DFT results

* Al2B3N3P2 in Cm, #8: r2SCAN unit-cell parameter a 9.781 angstrom, cell length b 3.070 angstrom, c-axis lattice parameter 7.540 angstrom, volumetric mass density 3.126 g/cc, mean nearest-neighbour distance 1.713 angstrom, conventional-cell β 116.7 deg
* NiPt intermetallic in Pm-3m, #221: PBE average volume per atom 13 Å³/atom
* zirconium titanium carbide Zr2TiC in P6_3/mmc, #194, (0001) in-plane biaxial strain of -0.8%: PBEsol electronic density of states near the Fermi level (within about 0.2 eV) 0.625 states/eV per atom, elastic strain energy 2.185 meV atom⁻¹, direction-averaged in-plane stress σ_ip (positive for tension) -2.483 GPa
* Nb2CAs MAX phase in P6_3/mmc, #194, (0001) in-plane biaxial strain of +1.5%: r2SCAN unit-cell parameter a 3.394 angstrom, c-axis lattice parameter 11.73 angstrom, volumetric mass density 7.738 g/cc, mean nearest-neighbour distance 2.357 angstrom, smallest first-neighbour distance of arsenic 2.682 angstrom, maximum first-shell bond length around arsenic 2.682 angstrom [experiment: unstrained Nb2CAs (MAX phase, P63/mmc): a = 3.31, c = 11.9 Å; unstrained Nb2CAs (P63/mmc): density = 8.025 g/cm³ (theoretical density from lattice parameters)]
* CuPt7 intermetallic in Fm-3m, #225, uniaxial ε_[110] = +1%, ε_⊥ = 0: PBE electronic density of states near the Fermi level (within about 0.2 eV) 1.191 states/eV per atom
* zinc metasilicate (ZnSiO3) in Cm, #8, +1% axial strain in the [001] direction: PBE+D3 electron effective mass m* 0.31 m₀
* indium scandium aluminum nitride In3ScAl2N6 in P31m, #157: LDA theoretical lowest direct band-gap energy E_dir 1.301 eV
* MgSn3 intermetallic in P6_3/mmc, #194: PBE frequency of the lowest Γ-point optical mode (negative values denote imaginary frequencies) 24.64 1/cm
* SnSi3 in Fmm2, -0.75% biaxial strain in the (010) plane: PBEsol (remark: without LO-TO splitting) highest-frequency Γ mode without LO–TO splitting 483 1/cm
* Pd3AgCu2Sn2 intermetallic in Pm, #6, (001) in-plane biaxial strain of +1.6%: r2SCAN electronic density of states near the Fermi level (within about 0.2 eV) 0.358 states/eV per atom, elastic strain energy 3.699 meV atom⁻¹, direction-averaged in-plane stress σ_ip (positive for tension) 2.360 GPa
* CaMn2As2 in P-3m1, +2% biaxial strain in the (0001) plane: rSCAN maximum spin magnetic moment on a single atom 4.081 Bohr magnetons
* CuZr intermetallic in Cm, #8, (100) in-plane biaxial strain of -2%: PBE electronic density of states near the Fermi level (within about 0.2 eV) 1.013 states/eV per atom